Within r2SCAN meta-GGA, TiW2Ru5B2 (P4/mbm) is found to have a plasma frequency of 3.02 eV, a Fermi-surface rms average of v<sub>F</sub> of 3.67 ×10⁵ m/s, a ρ<sub>0</sub> × λ of 23.4 ×10⁻¹⁶ Ω m², a plasma frequency along the direction where it is lowest of 1.41 eV, a highest plasma frequency ω<sub>p</sub> in any direction of 4.84 eV and a best-axis ρλ of 10.0 ×10⁻¹⁶ Ω m².
BiZnAu<sub>6</sub> (P4/mmm, #123) was studied in r2SCAN meta-GGA, where its plasma frequency equals 5.82 eV, its Fermi-surface rms average of v<sub>F</sub> equals 8.12 ×10⁵ m/s, its ρ<sub>0</sub> × λ equals 12.6 ×10⁻¹⁶ Ω m², its plasma frequency along the direction where it is lowest equals 5.12 eV, its highest plasma frequency ω<sub>p</sub> in any direction equals 6.14 eV and its best-axis ρλ equals 11.6 ×10⁻¹⁶ Ω m².
Within r2SCAN meta-GGA, BaMgAg2In2 (P-3m1) is found to have a plasma frequency of 4.74 eV, a Fermi-surface rms average of v<sub>F</sub> of 7.20 ×10⁵ m/s, a ρ<sub>0</sub> × λ of 17.0 ×10⁻¹⁶ Ω m², a plasma frequency along the direction where it is lowest of 1.96 eV, a highest plasma frequency ω<sub>p</sub> in any direction of 5.64 eV and a best-axis ρλ of 12.4 ×10⁻¹⁶ Ω m².
Within r2SCAN meta-GGA, BaNi8As4 (I4/m) is found to have a plasma frequency of 2.80 eV, a Fermi-surface rms average of v<sub>F</sub> of 2.64 ×10⁵ m/s, a ρ<sub>0</sub> × λ of 18.2 ×10⁻¹⁶ Ω m², a plasma frequency along the direction where it is lowest of 2.79 eV, a highest plasma frequency ω<sub>p</sub> in any direction of 2.81 eV and a best-axis ρλ of 17.9 ×10⁻¹⁶ Ω m².
Al<sub>4</sub>Ir<sub>3</sub>MgLa<sub>2</sub> (P-4m2, #115) was studied in r2SCAN meta-GGA, where its plasma frequency equals 3.67 eV, its Fermi-surface rms average of v<sub>F</sub> equals 3.67 ×10⁵ m/s, its ρ<sub>0</sub> × λ equals 14.4 ×10⁻¹⁶ Ω m², its plasma frequency along the direction where it is lowest equals 2.07 eV, its highest plasma frequency ω<sub>p</sub> in any direction equals 4.25 eV and its best-axis ρλ equals 11.1 ×10⁻¹⁶ Ω m².
PdRhMg<sub>4</sub> (P4/mmm, #123) was studied in r2SCAN meta-GGA, where its plasma frequency equals 5.66 eV, its Fermi-surface rms average of v<sub>F</sub> equals 8.15 ×10⁵ m/s, its ρ<sub>0</sub> × λ equals 13.0 ×10⁻¹⁶ Ω m², its plasma frequency along the direction where it is lowest equals 5.41 eV, its highest plasma frequency ω<sub>p</sub> in any direction equals 6.12 eV and its best-axis ρλ equals 12.6 ×10⁻¹⁶ Ω m².
Within r2SCAN meta-GGA, CoMnSi<sub>2</sub> (P2<sub>1</sub>, #4) is found to have a plasma frequency of 1.44 eV, a Fermi-surface rms average of v<sub>F</sub> of 1.88 ×10⁵ m/s, a ρ<sub>0</sub> × λ of 51.3 ×10⁻¹⁶ Ω m², a plasma frequency along the direction where it is lowest of 1.23 eV, a highest plasma frequency ω<sub>p</sub> in any direction of 1.53 eV and a best-axis ρλ of 46.3 ×10⁻¹⁶ Ω m².
Within r2SCAN meta-GGA, filled skutterudite Ru<sub>4</sub>SrP<sub>12</sub> is found to have a plasma frequency of 1.79 eV, a Fermi-surface rms average of v<sub>F</sub> of 3.04 ×10⁵ m/s and a ρ<sub>0</sub> × λ of 54.6 ×10⁻¹⁶ Ω m².